the aqueous cleavage of the Ta-O bond of TaO(OH)2-OTaO(OH)2 (a cluster model of Ta2O5) by HF2⁻, 4 further explicit waters, etchant at 1 mol/L, a path on which the metal first binds the new group by ωB97M-V/SMD//B3LYP-D4 (remark: this method missed its lab check; the change with temperature is unreliable; the metal has fewer neighbors than in many solids, so may react far more easily than its film; the metal may hold too few waters; ωB97M-V's barriers on metals are below measured ones; forms with a further bridge, which can be much lower, were left out) => activation free energy at 80 °C (largest rise from the reactants or any earlier minimum) 60.6 kJ/mol, log10 of the Eyring rate constant per bond (s⁻¹) at 80 °C and 1 M etchant 3.9
hydrolysis of the silicon-oxygen (Si-O) bond of the SiO2 model cluster Si(OSiH3)3-OH in water, promoted by ethanoic acid, microsolvated by 3 extra waters, 1 mol/L etchant, associative route by ωB97M-V/SMD//B3LYP-D4 (remark: this method missed its lab check; the change with temperature is unreliable) => activation free energy at 80 °C (largest rise from the reactants or any earlier minimum) 84.7 kJ/mol, log10 of the Eyring rate constant per bond (s⁻¹) at 80 °C and 1 M etchant 0.3
aqueous-phase reaction of H2O with SiH2(SiH3)-SiH3 (Si cluster model) that breaks the Si-Si bond, 1 extra explicit H2O, pure water, direct path, no adduct by ωB97M-V/SMD//B3LYP-D4 (remark: this method missed its lab check; the change with temperature is unreliable) => activation free energy at 80 °C (largest rise from the reactants or any earlier minimum) 165.8 kJ/mol, log10 of the Eyring rate constant per bond (s⁻¹) in pure water at 80 °C -11.7, activation free energy at 160 °C (largest rise from the reactants or any earlier minimum) 176.5 kJ/mol, log10 of the Eyring rate constant per bond (s⁻¹) in pure water at 160 °C -8.3
the aqueous oxidation of the Si-Si bond of Si(OH)3-SiH2SiH3 (a cluster model of silicon) by H2O2, 3 further explicit waters, etchant at 1 mol/L, multistep oxidation by ωB97M-V/SMD//B3LYP-D4 (remark: this method missed its lab check; the change with temperature is unreliable) => activation free energy at 80 °C (largest rise from the reactants or any earlier minimum) 119.3 kJ/mol, log10 of the Eyring rate constant per bond (s⁻¹) at 80 °C and 1 M etchant -4.8
H3O⁺-accompanied HF cleavage of the Si-N bond of SiF2-NH in the SiF2NH(SiH2NH)2 ring (aq, silicon nitride cluster), microsolvated by 3 additional H2O, c(preassociated etchant) = 1 mol/L, associative path by ωB97M-V/SMD//B3LYP-D4 (remark: this method missed its lab check; the change with temperature is unreliable; ωB97M-V's Si-N barriers are far below those from measured etch rates) => activation free energy at 80 °C (largest rise from the reactants or any earlier minimum) 33.4 kJ/mol, common logarithm of the transition-state theory (TST) rate per bond per second with 1 molar pre-associated etchant at 80 °C 7.9
splitting of the Si(OH)-Si bond by OH⁻ at a (111)-type corner atom of a water-solvated ten-atom silicon cage with dangling bonds saturated by hydrogen, microsolvated by 3 extra waters, 1 mol/L etchant, associative route by ωB97M-V/SMD//B3LYP-D4 (remark: this method missed its lab check; the change with temperature is unreliable) => activation free energy at 80 °C (largest rise from the reactants or any earlier minimum) 59.4 kJ/mol, log10 of the Eyring rate constant per bond (s⁻¹) at 80 °C and 1 M etchant 4.1
Si–H bond cleavage in the silicon cluster model Si(SiH3)2F-H by NH2O⁻ in aqueous solution, microsolvated by 3 extra waters, 1 mol/L etchant, associative route by ωB97M-V/SMD//B3LYP-D4 (remark: this method missed its lab check; the change with temperature is unreliable) => largest free energy barrier at 80 °C measured from the reactants or any preceding on- or off-pathway minimum 78.4 kJ/mol, log10 of the Eyring rate constant per bond (s⁻¹) at 80 °C and 1 M etchant 1.3
the aqueous oxidation of the Si-Ge bond of Si(OH)-Ge at a corner of a ten-atom cage cut from silicon and capped with H, as on a (111) face, with Si elsewhere (a cluster model of SiGe) by HO2⁻, 3 further explicit waters, etchant at 1 mol/L, multistep oxidation by ωB97M-V/SMD//B3LYP-D4 (remark: this method missed its lab check; the change with temperature is unreliable; ωB97M-V's barriers for Ge and SiGe are far above those from measured etch rates) => activation free energy at 80 °C (largest rise from the reactants or any earlier minimum) 41.6 kJ/mol, log10 of the Eyring rate constant per bond (s⁻¹) at 80 °C and 1 M etchant 6.7